DFT results

At the rev-vdW-DF2//r²SCAN+rVV10 level, the reaction AlCl3 → AlCl2* + Cl* (dissociative adsorption) on clean (-111) face of m-HfO2 (1.31 nm² supercell) (remark: r2SCAN+rVV10 missed its lab check on barriers; a higher saddle may lie on the way; the saddle covers only a later part of the step) shows an E_a (from the adsorbed state) of 0.47 eV and an E_TS relative to the separated reactants of -2.76 eV.

At the DFT (PBEsol) level, a single Ru adatom on bare rutile TiO2(110) (remark: the same calculation in r2SCAN+rVV10 missed its lab check on barriers; the adatom is metastable, as it's lower once it enters or rearranges the surface; assumes that the spin changes freely along the path; depends on the slab's thickness) shows an E_d (hopping, easiest direction) of 0.353 eV.

According to r²SCAN molecular dynamics, a knocked-on selenium atom in tungsten(IV) selenide (2H polytype (3 W neighbours), 150-atom box at 0 K on the r2SCAN+rVV10 lattice, knock-on velocity parallel to [-0.18 -0.82 1 0.12], 50° from head-on at a bonded neighbour, clearing the W atom 4.1 Å ahead by 0.8 Å) has a peak kinetic energy of any non-PKA atom (6.91 eV recoil) of 1.0 eV, a peak kinetic energy of any non-PKA atom (9.95 eV recoil) of 1.1 eV, a peak kinetic energy of any non-PKA atom (14.3 eV recoil) of 1.7 eV, a peak kinetic energy of any non-PKA atom (17.2 eV recoil) of 2.4 eV, a peak kinetic energy of any non-PKA atom (20.6 eV recoil) of 3.4 eV and a peak kinetic energy of any non-PKA atom (24.8 eV recoil) of 4.5 eV.

At the optB88-vdW//rev-vdW-DF2 level, the reaction CoH(PF3)4(g) + 2 SiH3CH3(g) → CoSi2(s) + 4 PF3(g) + 5/2 H2(g) + 2 CH4(g) (remark: this method missed its lab check, putting depositions too far uphill) shows a ZPE-uncorrected reaction energy (electronic energies only) of 0.09 eV, a reaction Gibbs energy at 200 °C with all gaseous species at partial pressures of 1 bar of -3.66 eV, a reaction Gibbs energy at 300 °C with all gaseous species at partial pressures of 1 bar of -4.38 eV and a reaction Gibbs energy at 400 °C with all gaseous species at partial pressures of 1 bar of -5.10 eV.

According to HSE06-D3(BJ)//r²SCAN+rVV10, the etch step (*C)CH3 → *CH + CH2(g) (CH2 leaving; once the site has reacted with 2 H2) on diamond(100)-(2×1), with one H on each dimer atom (1.01 nm² cell) (remark: its k-points omit Γ, so the gap may be too wide; may include the relief of strain in an etched pit) has a calculated post-step slab gap (thin slab, incl. surface states, free of gaseous products) of 4.54 eV, a slab HOMO energy vs. vacuum after reaction, with any gas-phase product removed of -5.03 eV and a slab LUMO energy vs. vacuum after reaction, with any gas-phase product removed of -0.49 eV.

According to PBEsol ΔSCF on r²SCAN geometries, a H–Si defect pair (H(i)–Si(Y)) in cubic yttrium sesquioxide (charge 0, on the Y site with 6 O at 2.28 Å, atom: Si with 1 H at 1.45 Å and 3 O at 1.68 Å, part of the defect) (remark: such values missed their lab check; the frozen core may make Si's shifts 10 to 20% too large) has a Si 2p binding energy minus that of silicon substituting for yttrium in charge state +1 of -0.76 eV.

At the DD-r²SCAN level, a Zn–Li defect pair (Zn(Ga)–Li(Ga)) in beta-gallium sesquioxide in C2/m, monoclinic (global-minimum configuration found for each charge state) (remark: not checked against measurements) shows an ε(0/-) − E_v of 2.34 eV, a ∂(ε(0/-1) − E_VBM)/∂P of -6 meV/GPa and a d(E_C − E_T)/dp, 0/-1 level of 51 meV/GPa.

According to ωB97M-V//ωB97X-D3(BJ), an intermediate of the gas-phase ligand exchange WBr5 + BCl3 → WBr4Cl + BBrCl2 (doublet, with both the old and the new bonds) (remark: not checked against measurements; strong spin-orbit coupling is left out) has an enthalpy change from the free reactants at 298 K of 0.6 kJ/mol.

According to hybrid DFT (HSE06), a defect pair of a vanadium-for-Si substitution and a F-for-C substitution in 4H-carborundum (4H polytype, charge +2, spin 1, on the hexagonal site of C and the quasi-cubic site of Si, about C1 symmetry, nucleus: C with 3 Si at 1.85 to 1.86 Å and 1 V at 1.99 Å, 1.99 Å from the atom with the most spin) has a smallest-magnitude principal value of the ¹³C hyperfine tensor of -14.3 MHz, a principal ¹³C hyperfine coupling constant of intermediate magnitude of -14.7 MHz, a largest-magnitude principal component of the carbon-13 HFC tensor of -15.0 MHz and a core-polarization correction to the ¹³C Fermi-contact hyperfine coupling of 2.46 MHz.

At the DFT (PBEsol) level, the band of the Si-O stretch of OH bonded to Si (mixed with the motion of the slab's own bonds; 5 modes per cell) at the reacting site after the step O-HfCl3* + Me2NNH2 → O-HfCl2(NHNMe2)* + HCl (earlier: HfCl4 binds at O-H and loses Cl as HCl) on α-cristobalite SiO2(101) with 4.9 single silanols per nm² (1.6 nm² cell) (remark: such values missed their lab check in r2SCAN+rVV10; the product may have lower forms) shows an intensity-weighted average harmonic wavenumber of 950 cm^-1.

At the transition-state theory on HSE06-D3(BJ)//r²SCAN+rVV10 level, the reaction SbH3(g) → SbH2* + H* (dissociative adsorption) at the two atoms of one dimer (bare As and bare As) on β phase of the clean GaAs(001)-c(4×4) surface (middle dimer in its block, cell area 1.28 nm²) (remark: r2SCAN+rVV10 missed its lab check on barriers) shows a log10 r (r in s⁻¹ per free site), from the gas phase at 1 Torr and 400 °C of -4.4, a log10 r (r in s⁻¹ per free site), from the gas phase at 1 Torr and 550 °C of -3.0, a log10 r (r in s⁻¹ per free site), from the gas phase at 1 Torr and 700 °C of -2.0, a log10[k(400 °C)/s⁻¹], starting from the adsorbed state of 1.9, a log10[k(550 °C)/s⁻¹], starting from the adsorbed state of 3.8 and a log10[k(700 °C)/s⁻¹], starting from the adsorbed state of 5.2.

According to hybrid DFT (HSE06), an Ag-for-Al substitution (Ag(Al)) in 2H-aluminium nitride (charge -1, spin 1/2, about C3v symmetry, nucleus: N with 3 Al at 1.86 to 1.87 Å and 1 Ag at 2.14 Å, with the most spin) has a PAW-sphere p spin population of the atom of 0.252 electrons.

According to DFT-LDA, layered hexagonal phase of GaN with an iron cation fraction of 4.17%, constrained to stay flat (fully relaxed, single Ga46Fe2N48 SQS) (remark: the same calculation in HSE06 missed its lab check) has a calculated band gap (counting any defect levels) of 0.8 eV.

According to DFT (r2SCAN), Sb on Ta's site in amorphous Ta50N32O18 (mean over sites) (remark: not checked against measurements; a learned potential made the glass; some hops differ from the host atom's; sites were chosen for an easy hop of the host's atom) has a dopant–vacancy pair binding energy, adjacent Ta vacancy, positive if attractive of 0.17 eV.

According to DFT (r2SCAN), a Zn atom (bonded to 4 O; 3.70 Å from the defect) at interstitial H (charge -1; as a hydroxyl; nearest metals Zn at 2.4 Å, Zn at 2.4 Å, In at 2.6 Å, In at 2.7 Å and Ga at 3.1 Å) in amorphous phase of In-Ga-Zn-O with 5:1:6 cation stoichiometry (remark: not checked against measurements; a learned potential made the glass; it may ionize in a larger cell; metals trap two of the electrons, and in HSE06 such forms are almost never as stable as charge +1; without the cell's charged background, about 0.2 eV higher per unit of positive charge; with the core hole its sign may differ) has an initial-state zinc 1s core-electron binding energy minus its mean value in the film without defects of -0.42 eV and an initial-state ΔBE(Zn 1s) vs. the same atom without the defect of 0.06 eV.

At the r²SCAN+rVV10 level, the reaction Al-O + HF → Al-F + H-O of one molecule with one Al-O bond in glassy MgAl2O4 (at one 1.84 Å bond picked for a low transition state, with the attacked Al bonded to 5 O, and the leaving O to 2 Al and 1 Mg at angles of 94° and 141° to the bond, at the transition state) (remark: a learned potential made the glass; the attacked bond doesn't fully break) shows a partial-Hessian imaginary frequency (remaining host atoms fixed) of 242 cm^-1, an Al–O distance (attacked atom to leaving atom) of 1.86 Å, an Al(attacked)–F(molecule) distance of 2.75 Å, a distance d(F–H) between the molecule's F and the H being transferred of 0.96 Å and a distance d(O–H) between the leaving and transferred atoms of 1.95 Å.